Computed values

Calculations on YRuP (P-62m) with r2SCAN yield a lattice constant a of 6.839 Å and a lattice constant c of 3.775 Å.
Calculations on Hg substituting for Zn in ZnSnAsSb (Cc) (1 in 8) with r2SCAN yield a lattice constant a of 8.663 Å, a lattice constant b of 8.675 Å, a lattice constant c of 7.475 Å, a mean distance from the doped site to its 4 nearest neighbours of 2.704 Å and a change in volume per atom of 1.486 %.
With PBEsol, we obtain for Y substituting for Nb in palmierite-type Ba3Nb2O8 (R-3m) (1 in 4) a lattice constant a of 5.992 Å, a lattice constant c of 21.59 Å, a mean distance from the doped site to its 4 nearest neighbours of 2.075 Å and a change in volume per atom of 1.340 %.
With r2SCAN, we obtain for TiVAl2 (I4/mmm) a lattice constant a of 3.873 Å and a lattice constant c of 8.008 Å.